initially clean Si(100)-p(2×2) with buckled dimers after adsorption of 5.1 I atoms per nm², reaction HI(g) → I(surface) + 1/2 H2(g), periodic surface cell, 1.18 nm² in area by HSE06//r2SCAN+rVV10 (remark: r2SCAN+rVV10 missed its lab check on metals) => average reaction energy from zero to this coverage -1.68 eV
the reaction NiCpN* → Ni(Cp)* + N* on Al-terminated NiAl(100) by RPBE//rev-vdW-DF2 (remark: this method puts whole depositions too far uphill) => energy of reaction with all species adsorbed separately -1.53 eV
amorphous InGaZnO4, O atom (bonded to 1 In, 1 Ga and 2 Zn; 3.46 Å from the defect) at an O vacancy holding one H (charge -1; as H on metal; the missing O was bonded to 2 In and 1 Zn; nearest metals In at 1.8 Å, In at 1.9 Å, Zn at 2.2 Å, Ga at 2.8 Å and Ga at 3.0 Å) by LAK on r2SCAN geometries (remark: such values missed their lab check; a learned potential made the glass; the structure isn't a minimum in HSE06; it may ionize in a larger cell; metals trap two of the electrons, and in HSE06 such forms are almost never as stable as charge +1) => ¹⁷O quadrupole coupling constant (C_Q) 2.40 MHz
In3AlAs4 (indium aluminum arsenide) (P-43m), Pt dopant on an Al site (Pt_Al), alloy with ordered site occupancies by HSE06 => nearest-neighbour distance d_NN of Pt (neighbour: As), charge +2 2.41 Å, displacement of Pt from the lattice site in charge state +2 0.09 Å, nearest-neighbour distance d_NN of Pt (neighbour: As), charge +1 2.41 Å, displacement of Pt from the lattice site in charge state +1 0.23 Å
AlN (aluminum nitride), Ca–H defect pair (Ca_Al–H_i), charge +1, spin 1/2, about C1 symmetry, nucleus: H with 1 N at 1.03 Å, part of the defect, 4.69 Å from the atom with the most spin by DD-PBE0 on HSE06 geometries => ¹H Fermi contact coupling 0.69 MHz, ¹H dipolar hyperfine coupling T (A∥ = a_iso + 2T) 0.92 MHz, spin-up minus spin-down electron count in the atom's Voronoi cell 0.000 electrons
single iron adatom at an A-type step, with its square microfacet, on Os(0001) by transition-state theory on PBEsol with r2SCAN+rVV10's prefactor (remark: the same calculation in r2SCAN+rVV10 missed its lab check on barriers) => interlayer mass-transport rate per path, hopping mechanism, downward, at 25 °C 100 s⁻¹, interlayer mass-transport rate per path, hopping mechanism, downward, at 100 °C 13000 s⁻¹, interlayer mass-transport rate per path, hopping mechanism, downward, at 250 °C 3.3e+06 s⁻¹, interlayer mass-transport rate per path, hopping mechanism, downward, at 400 °C 7.1e+07 s⁻¹
CH3NH* dissociation to CH2NH* and H* on Mo/Si-terminated t-MoSi2(110) by RPBE//rev-vdW-DF2 (remark: not checked against measurements) => energy of reaction with all species adsorbed separately 0.27 eV
interstitial N near the interface of SiO2 on Si3N4, 1.3 Å into the amorphous Si3N4 from interface 1, bonded to 1 N + 1 Si at charge +1, bonded to 1 N + 2 Si at charge -1 by HSE06 (remark: one site in one model; this method missed its lab check) => (0/-1) charge transition level above the a-Si3N4 VBM 2.68 eV, (0/-1) charge transition level below the CBM of amorphous Si3N4 1.76 eV, (0/-1) charge transition level above the a-SiO2 VBM 5.10 eV, (0/-1) charge transition level below the CBM of amorphous SiO2 2.37 eV